Compound & Symmetry & Case & Method & Result \\
\hline
cadmium pyrotantalate (Cd$_2$Ta$_2$O$_7$) & #12 & - & r2SCAN meta-GGA & 50th-percentile optical transition energy 8.489 eV \\
Ba$_4$Sr$_4$Cu$_3$AgSb$_4$ & #215 & - & HSE06 hybrid DFT & 50th-percentile optical transition energy 1.208 eV \\
SnPb$_5$S$_3$Te$_3$ & #8 & - & M11 & 50th-percentile optical transition energy 7.746 eV \\
Ir$_3$RhP$_8$ & #1 & - & LC-ωPBE & 50th-percentile optical transition energy 9.697 eV \\
Li$_5$ReN$_4$ & #59 & technetium substitutional on rhenium, 1 in 4 & r2SCAN meta-GGA & 50th-percentile optical transition energy 6.273 eV \\
Zn3CdSe4 & Amm2 & - & HSE06 hybrid DFT & 50th-percentile optical transition energy 6.442 eV; mixing enthalpy with respect to P42/mnm ZnSe and P42/mnm CdSe 14.18 meV per atom \\
KLiAg$_2$I$_4$ & #23 & - & DFT (PBEsol) & 50th-percentile optical transition energy 5.800 eV \\
Cu4Ge2Te3Se3 & P1 & - & r2SCAN50 & 50th-percentile optical transition energy 6.476 eV \\
MgO & Fm-3m & - & ωB97X & 50th-percentile optical transition energy 18.97 eV \\
Si$_2$PN & #10 & - & MS-B86bl & 50th-percentile optical transition energy 4.590 eV \\
Bi2Sb2SeTe5 & P2/m & - & HSE06+D3 & 50th-percentile optical transition energy 2.427 eV; mixing enthalpy with respect to P2/m Sb$_4$SeTe$_5$ and P2/m Bi$_4$SeTe$_5$ 5.019 meV per atom \\
NaSbSe$_2$ & #12 & - & optB88-vdW & 50th-percentile optical transition energy 2.960 eV \\
AgBS$_2$ & #161 & - & mBEEF & 50th-percentile optical transition energy 6.416 eV \\
SiN$_2$ & #205 & - & rSCAN & 50th-percentile optical transition energy 11.29 eV \\
MoW3S4Se4 & Pm & - & r2SCAN+D3(BJ) & 50th-percentile optical transition energy 4.355 eV; mixing enthalpy with respect to Pnnm WSSe and Pnnm MoSSe -1.127 meV per atom \\
ZnAg2SiS4 & Fmm2 & - & B1WC & 50th-percentile optical transition energy 7.058 eV \\